Computed values

Formula & Symmetry & Method & Result \\
\hline
RhCoSc2 & No. 123 & DFT (r2SCAN) & Fermi-level DOS projected onto Sc 3d orbitals (per eV per Sc atom) 0.26; Fermi-level DOS projected onto Co 3d orbitals (per eV per Co atom) 0.13; Fermi-level DOS projected onto Rh 4d orbitals (per eV per Rh atom) 0.19 \\
Eu2Au3Al4Si2 & Cmmm & DFT (r2SCAN) & electron occupation of the 3p subshell per aluminum atom 2.2; occupied Al 3p band centre relative to EF -3.68 eV; electron occupation of the 3p subshell per silicon atom 2.9; occupied Si 3p band centre relative to EF -3.15 eV \\